BAlAsSb (R3m), (11-20) surface plane, thickness t = 5.8 Å; DFT (PBEsol) (remark: doubtful: it includes the strain energy of another functional's geometry); E_surf: 0.89 J/m2
rock-salt lanthanum monotelluride, (001) surface plane, thickness t = 9.7 Å; DFT (PBE); E_surf: 0.36 J/m2